crystal	symmetry	case	functional	distance from the Fe atom to its nearest neighbour, C (charge +3) [Å]	displacement of the Fe atom from the lattice site (charge +3) [Å]	distance from the Fe atom to its nearest neighbour, Si (charge +2) [Å]	displacement of the Fe atom from the lattice site (charge +2) [Å]	distance from the Fe atom to its nearest neighbour, Si (charge +1) [Å]	displacement of the Fe atom from the lattice site (charge +1) [Å]
3C-SiC	F-43m, cubic	Fe_C defect	r2SCAN meta-GGA	2.02	1.55	2.15	1.05	2.10	1.17